V_O with NH added near the interface of o-Hf<sub>0.5</sub>Zr<sub>0.5</sub>O<sub>2</sub>(100) on a-SiO<sub>2</sub>, 0.3 Å deep in the o-phase Hf<sub>0.5</sub>Zr<sub>0.5</sub>O<sub>2</sub>, relative to interface 1 by HSE (remark: one site in one model; a metastable level; this method missed its lab check) => trap level E<sub>t</sub>(+1/0) referenced to E<sub>V</sub> of orthorhombic Hf<sub>0.5</sub>Zr<sub>0.5</sub>O<sub>2</sub> 1.11 eV
O vacancy near the interface of orthorhombic Hf<sub>0.5</sub>Zr<sub>0.5</sub>O<sub>2</sub>(100) on amorphous Al<sub>2</sub>O<sub>3</sub>, 0.1 Å into the orthorhombic Hf0.5Zr0.5O2 from interface 2, at a site bonded to 1 Al + 1 Hf + 1 Zr by HISS (remark: one site in one model; a metastable level in HSE06; the same calculation in HSE06 missed its lab check) => trap level E<sub>t</sub>(+2/+1) referenced to E<sub>V</sub> of orthorhombic Hf<sub>0.5</sub>Zr<sub>0.5</sub>O<sub>2</sub> 5.33 eV, trap level E<sub>t</sub>(+1/0) referenced to E<sub>V</sub> of orthorhombic Hf<sub>0.5</sub>Zr<sub>0.5</sub>O<sub>2</sub> 4.74 eV